formula	system	method	remark	partial charge of the attacked arsenic from Bader analysis [e]	partial charge (Bader) on the leaving Se [e]	q_Bader(Cl of the molecule) [e]	net Bader charge on the transferring H [e]
glassy As₂Se₃	reaction As-Se + HCl → As-Cl + H-Se of one molecule with one As-Se bond, one site picked for a low TS, d(As–Se) = 2.42 Å, CN(attacked As) = 3 Se, CN(leaving Se) = 2 As, θ(As–Se–As) = 105°, pre-reactive complex	r2SCAN+rVV10	a learned potential made the glass	0.57	-0.31	-0.44	0.33